First-principles data

When NiSnSbO6 (space group C2/c) is calculated with r²SCAN+U, the vibrational contribution to the free energy at 50 K is 68 meV/atom, the vibrational contribution to the free energy at 100 K is 66 meV/atom, the vibrational contribution to the free energy at 200 K is 58 meV/atom, the vibrational contribution to the free energy at 298 K is 42 meV/atom, the vibrational contribution to the free energy at 600 K is -42 meV/atom and the vibrational contribution to the free energy at 1000 K is -209 meV/atom.
When Pt5InAs (space group P4/mmm) is calculated with r²SCAN + SOC (remark: The undoped crystal's own electrons and holes change the coefficient by 10 μV/K or more up to 10²⁰ per cm³ at 300 K, up to 10²¹ at 600 K and up to 10²¹ at 900 K, and the second set's often at heavier doping and lower temperature too. Those values, of which some even have their sign reversed, hang on the overlap, and on giving electrons and holes the same relaxation time. r2SCAN can close a real gap. HSE06 gives these bands no gap), the intrinsic σ/τ at room temperature is 170 ×10¹⁸ per Ω m s, the intrinsic σ/τ at 600 K is 170 ×10¹⁸ per Ω m s and the intrinsic σ/τ at 900 K is 180 ×10¹⁸ per Ω m s.
When Ca4AsNSe (space group I4mm) is calculated with r²SCAN (remark: signs depend on the cell's orientation), the electrooptic constant r33 is -2.45 pm/V, the electrooptic constant r13 is -2.42 pm/V and the electrooptic constant r51 is -0.95 pm/V.
We ran HSE on olivine-type NaErGeO4 and found that its optical dielectric constant is 2.96, its n is 1.72, its optical birefringence is 0.035, its reflectivity below the band gap is 0.070 and its high-frequency polarizability α_∞ is 8.91 Å³ per formula unit.
We ran r²SCAN on alpha-gadolinium sesquisulfide (remark: without LO-TO splitting) and found that its highest optical phonon frequency at Γ is 337 cm^-1.
We ran r²SCAN on magnesium sulfide (space group R3m) and found that its vibrational contribution to the free energy at 50 K is 46 meV/atom, its vibrational contribution to the free energy at 100 K is 44 meV/atom, its vibrational contribution to the free energy at 200 K is 32 meV/atom, its vibrational contribution to the free energy at 298 K is 10 meV/atom, its vibrational contribution to the free energy at 600 K is -96 meV/atom and its vibrational contribution to the free energy at 1000 K is -295 meV/atom.
When Ca4TiSn3Si4O20 (space group P-1) is calculated with r²SCAN, the max. polar LO freq. is 1013 cm^-1.
When La3AgSnS7 (space group P6_3) is calculated with r²SCAN, the maximum longitudinal piezoelectric modulus e is 1.13 C m⁻², the highest longitudinal piezoelectric charge constant d is 29.8 pC/N, the largest shear component of the piezoelectric strain tensor is 33.9 pC/N, the hydrostatic d coefficient magnitude is 3.6 pC/N, the max. longitudinal piezo voltage constant g is 146 mV m/N and the maximum k_t² is 8.9 %.
When InSbS (space group Cm) (at 300 K) is calculated with r²SCAN+rVV10, the median mean free path of heat carriers is 63 nm, the median v_g of heat-carrying phonons is 1.8 km/s and the median τ_ph (heat carriers) is 34 ps.
When electrons in Sr2Bi2O2Te3 (space group C2/m) is calculated with HSE06 + SOC, the Seebeck coefficient (1e+18 cm⁻³ doping, 600 K) is -670 uV/K, the Seebeck coefficient (1e+19 cm⁻³ doping, 600 K) is -474 uV/K, the Seebeck coefficient (1e+20 cm⁻³ doping, 600 K) is -284 uV/K and the Seebeck coefficient (1e+21 cm⁻³ doping, 600 K) is -116 uV/K.
When α-tellurium dioxide is calculated with r²SCAN (remark: signs depend on the cell's orientation), the electrooptic constant r41 is -0.51 pm/V.
We ran r²SCAN+rVV10 on InGeSe3 (space group P-31m) (at 600 K) and found that its median heat-carrier speed in the least thermally conductive direction is 1.4 km/s and its median phonon lifetime (heat-carrying modes, minimum-κ direction) is 28 ps.